Simulation summary

Formula; Space group; Case; Functional; Remark; Result
Pt-Au compound PtAu; P-6m2, no. 187; [0001] axis strained uniaxially by +0.5%; EAM (force field); -; "strain energy per atom 0.213 meV atom⁻¹; stress along the uniaxial loading direction (positive for tension) 0.846 GPa"
InAl7N8; P3m1; +2% biaxial strain in the (10-10) plane; PBEsol; doubtful; strain energy per atom 9.972 meV atom⁻¹
tungsten molybdenum telluride (WMoTe4); -; free-standing 2D crystal, biaxially strained in plane by +1%; PBE; -; "strain energy per atom 2.688 meV atom⁻¹; mean in-plane 2D stress (positive = tensile) 1.142 N/m"
Zr2Se3S; Cm, no. 8; +1% equibiaxial strain in (100), other strain components zero; PET-OMat-S+D3(BJ) (machine-learned potential); -; "strain energy per atom 1.975 meV atom⁻¹; average in-plane stress (tensile positive) 1.300 GPa"